MgIrP (space group Pnma) / PBEsol / ΔEf: -0.65 eV/atom
NiAuSnSb, film, in (11-20) orientation,, film thickness ~10 Å, plane indexed on the ordered lattice / PBEsol / average DOS within approximately ±0.2 eV of the Fermi level: 0.535 states/eV per atom
orthorhombic At (space group #64), two-dimensional crystal, 2-layer / r²SCAN+D3(BJ) / valence band maximum below the vacuum level: 5.86 eV
rhombohedral Ag3PO4 (space group #161) / PBEsol / strong-absorption onset (α = 10 μm⁻¹): 3.028 eV / spectral reflectance at 589 nm: 16.27 % / 589 nm refractive index: 2.334 / k (589 nm): 0.187 / 193 nm refractive index: 1.875 / k (193 nm): 0.953; vs measured: Ag3PO4 (cubic H2_1, P-43n): refractive index = 1.975 (at 589 nm)
Mg2Zn5O7 (space group Immm) / PBEsol / bulk modulus: 178 GPa
orthorhombic Cr3C2 (space group #63), In_{Cr} defect (site 1 of 2), site fraction 1/18 / r²SCAN / average DOS within approximately ±0.4 eV of the Fermi level: 0.712 states/eV per atom
monoclinic Ag3Zn4Al2 (space group #12), V_{Ag}^× defect (next to 2 Ag, 3 Al and 7 Zn), 36-atom cell, chemical potentials of the pure elements / PBEsol / formation energy E_f: 0.71 eV
hexagonal Cu6InSn (space group #187), (11-20) surface, film 10.9 angstroms in thickness / r²SCAN / calculated band gap: 0.00 eV
alpha-Sr2VO4, Na_{V} defect, site fraction 1/5 / r²SCAN / average DOS within approximately ±0.4 eV of the Fermi level: 0.227 states/eV per atom / spin polarisation near the Fermi level: 45.69 % / net spin magnetic moment per cell: 0.983 Bohr magnetons / largest single-site spin moment (m_max): 0.213 Bohr magnetons
tetragonal Ti2Sn (space group #139), (001) surface, film 13.5 angstroms in thickness / vdW-DF2 / average DOS within approximately ±0.2 eV of the Fermi level: 1.793 states/eV per atom
K5CuSb2 (space group R-3m), Ni substituting for Cu, 1 in 4 / r²SCAN (remark: doubtful: the run may have ended in a false, metastable or unconverged electronic or spin state) / substitution energy E_sub: 0.80 eV
rhombohedral KNbO3 (space group #160), Ni_{Nb} defect, 11.1% Ni substitution / r²SCAN (remark: doubtful) / net spin magnetic moment per cell: 0.999 Bohr magnetons
orthorhombic MgCd2O3 (space group #36), (100) surface, film 15.8 angstroms in thickness / HSE06 / valence band maximum below the vacuum level: 6.52 eV
Nb5Ga3, film, in (101) orientation,, slab thickness of about 11 Å / PBEsol / unit-cell parameter a: 10.24 Å / unit-cell edge length b: 11.40 Å / average nearest-neighbour interatomic distance: 2.642 Å / thickness t measured between outermost atomic centres: 9.729 Å
Al2Si2O7, (010) film, about 12 Å thick (on the ordered crystal's own axes), with In for the outermost Al / r²SCAN / valence band maximum below the vacuum level: 6.36 eV
tetragonal TaPd11Sn4 (space group #123), middle impurity pair / r²SCAN / unit-cell parameter a: 8.076 Å / unit-cell edge length c: 7.998 Å / d_min(Ta–Ta): 3.999 Å
CrB-type YSi (space group #63), (001) surface, film 5.7 angstroms in thickness / PBEsol / E_vac − EF: 3.22 eV
SrTeO4 (space group C2/c) / HSE03 / calculated band gap: 2.88 eV
tetragonal HfTe4 (space group #124) / PET-OMAD-S (machine-learned potential) / ΔEf: -0.55 eV/atom
rhombohedral Cd2BiSbO6 (space group #146) / HSE06 / ΔEf: -1.21 eV/atom
GdCu2In (space group Fm-3m), (110) surface, 4.6 Å film / HSE06 / average DOS within approximately ±0.2 eV of the Fermi level: 0.446 states/eV per atom / spin polarisation near the Fermi level: 30.50 % / largest single-site spin moment (m_max): 7.185 Bohr magnetons
scheelite-type CaMoO4 (space group I41/a), (001) surface, 11.3 Å film / revTPSS / E_vac − E_CBM: 3.90 eV
monoclinic Pt2Te3 (space group #12), Ag_{Pt} defect (next to 6 Te), site fraction 1/12 / PBEsol / substitution energy E_sub: 1.54 eV
CsCl-type DyCd, (110) surface, film 5.3 angstroms in thickness / PBEsol / surface energy γ: 0.83 J/m2